DFT results

Calculations on Ge on Hf's site in HfN (Fm-3m) (rich limits set by the pure elements or spontaneous vacancies, ignoring other compounds) with optB86b-vdW on r2SCAN geometries (remark: not checked against measurements) yield a heat of solution of bulk germanium at the Hf-rich limit of 4.77 eV and a heat of solution of bulk germanium at the N-rich limit of 3.11 eV.

With r2SCAN molecular dynamics, we obtain for the recoil ejection of RuCl from the surface of clean Ru(0001) surface after addition of 4.0 Cl/nm² (kick along the outward normal to the group fragment of 1 Ru and 1 Cl as a whole with ligands that it shared with its neighbours, which has 9 Ru-Ru and 2 Cl-Ru bonds to the surface and whose Ru lies 1.95 Å below the highest atom, 0.76 nm² cell at 0 K, one trajectory after a recoil of 9.425 eV) a kinetic energy of the fragment of 1 Ru and 1 Cl along the normal (at 154.68 fs) of 1.04 eV, a kinetic energy of the fragment of 1 Ru and 1 Cl along the normal (at 199.32 fs) of 0.64 eV and a kinetic energy of the fragment of 1 Ru and 1 Cl along the normal (at 257.37 fs) of 0.41 eV.

Calculations on the surface reaction in which Ir(cod)(Cp)* splits into Ir(cyclo[CCHCHCHCH])(cod)* and H* on an Ir(100) slab (cod: 1,5-cyclooctadiene) with rev-vdW-DF2 (remark: this method puts whole depositions too far uphill; an adsorbate's ring lies on the surface, and has nearly left its metal) yield a surface reaction energy ΔE, each adsorbate in its own cell of -3.67 eV.

With HSE06, we obtain for O-vacancy defect near the interface of an amorphous ZrO2 film on amorphous Al2O3 (d = 0.1 Å from interface 1 into a-Al2O3, first shell 2 Al / 1 Zr) (remark: one site in one model) an integrated spin density in charge state +1 of 1 Bohr magnetons, a shortest distance between Al atoms on opposite sides of the vacancy, charge state +1 of 3.43 Å and a max. Hirshfeld spin per atom (Zr, q = +1) of 0.32 Bohr magnetons.